Calculations on CdFeZnF6 (Cc) with r2SCAN yield a magnetization M of 0.45 Bohr magnetons per atom.